{"compound": "Ge on Si's site near the interface of SiO2 on Si0.5Ge0.5(001) strained to Si", "system": "5.8 Å into the amorphous SiO2 from interface 1, at a site bonded to 4 O, Fermi level at the VBM of Si0.5Ge0.5, against Ge and Si", "method": "HSE06", "remark": "one site in one model; not checked against measurements", "formation energy (charge 0) [eV]": 3.68}